| formula | symmetry | case | method | remark | result |
|---|---|---|---|---|---|
| elementary step RuF5* → RuF4* + F* on F-covered Ru(0001) with 11.8 preadsorbed F atoms per nm² | - | periodic surface cell of 1.02 square nanometres | harmonic transition-state theory on rev-vdW-DF2 | this method missed its lab check on clean surfaces' barriers; an adsorbed state may be short-lived; the barrier may be too high, as the path starts above the reactants' lowest state; may be too fast, as any rise to the separated fragments isn't counted | lg(k_fwd/s⁻¹) at 200 °C 4.1; lg(k_fwd/s⁻¹) at 300 °C 5.9; lg(k_fwd/s⁻¹) at 400 °C 7.1 |
| atomic N adsorbed on Ir(211) precovered with 9.1 NH per nm² | - | 1.09 nm² cell | rev-vdW-DF2 | this method missed its lab check on clean surfaces | ΔE_form (ref. NH3(g) and H2(g)) 1.46 eV; coverage-induced change in adsorption energy from the clean surface (positive if weaker) 1.26 eV |
| anatase O2Ti | - | N at the O position (N_O), spin-polarized, total moment 0 μB at charge state +1 and 1 μB at charge state 0, not the lowest-energy structure but a metastable one at charge state +1 | hybrid DFT (HSE06) | one charge is never the lowest (negative U); a lower electronic state was found; such energies were too low in their lab check | vertical emission energy for radiative electron capture at charge state +1 2.05 eV |
| HfO2 | Pca2_1, orthorhombic | F-H pair (F_O–H_i), charge -1, spin 1/2, on the O site with 3 Hf at a mean 2.10 Å, about C1 symmetry, nucleus: F with 1 H at 2.09 Å and 4 Hf at 2.09 to 2.67 Å, part of the defect, 2.54 Å from the atom with the most spin | r2SCAN on HSE06 geometries | this charge is never the stable one; the electron may be partly the host's own; in a test radical the isotropic part was over 25% off the all-electron value | a_iso(¹⁹F) 73.5 MHz; ¹⁹F dipolar hyperfine coupling T (A∥ = A_iso + 2T) 23.4 MHz |
| orthorhombic (Pca2_1) Hf0.5Zr0.5O2(001) ferroelectric capacitor with W(110) electrodes at zero bias | - | 8 cation planes thick, ordered alloy, bcc W strained to fit the film, abrupt single-domain model, polarization counted from cubic fluorite, with Nb in place of the metal of the electrode's first plane at its top interface, polarized away from the top interface, planes counted from the interface that the polarization points away from | r2SCAN+rVV10 | not checked against measurements | cation ⟨q_Bader⟩ in cation layer 1 2.37 e; cation ⟨q_Bader⟩ in cation layer 2 2.67 e; cation ⟨q_Bader⟩ in cation layer 3 2.67 e; cation ⟨q_Bader⟩ in cation layer 4 2.67 e; cation ⟨q_Bader⟩ in cation layer 5 2.67 e; cation ⟨q_Bader⟩ in cation layer 6 2.67 e |
| Ga2O3 with an amorphous structure | - | O atom (bonded to 3 Ga; 3.23 Å from the defect) at an O vacancy holding one H (charge -1; as H on metal; the missing O was bonded to 3 Ga; nearest metals Ga at 1.4 Å, Ga at 1.5 Å, Ga at 2.6 Å, Ga at 2.8 Å and Ga at 3.4 Å) | LAK on r2SCAN geometries | such values missed their lab check; a learned potential made the glass; the structure isn't a minimum in HSE06; metals trap two of the electrons | ¹⁷O QCC (C_Q) 4.95 MHz |
| amorphous phase of In-Ga-Zn-O with 1:1:2 cation stoichiometry | - | Zn atom (bonded to 4 O; 3.89 Å from the defect) at an O vacancy with one H 2.1 Å away (charge -1; as H on metal; the missing O was bonded to 2 Ga and 1 Zn; the metals nearest to the vacant site are Ga at 1.4 Å, Ga at 1.4 Å, Zn at 2.1 Å, In at 3.1 Å and Zn at 3.1 Å) | HSE06 on r2SCAN geometries | such values missed their lab check; a learned potential made the glass; metals trap two of the electrons, and in HSE06 such forms are almost never as stable as charge +1; the sign means little, as η is near 1 | C_Q(⁶⁷Zn) -18.1 MHz |
| perovskite SrTiO3:Nd,Al (3 Nd_Sr + 3 Al_Ti per 8 f.u.) | - | single quasirandom supercell with P1 symmetry at zero stress, pseudocubic axes a, b, c from shortest to longest | PBEsol on r2SCAN+rVV10 geometries | not checked against measurements | mean Sr Born charge Z* parallel to a 2.57 e; average Z*_bb(Sr) 2.54 e; mean Born effective charge Z*_cc of Sr 2.77 e; mean Nd Born charge Z* parallel to a 4.06 e; average Z*_bb(Nd) 4.23 e; mean Born effective charge Z*_cc of Nd 4.04 e |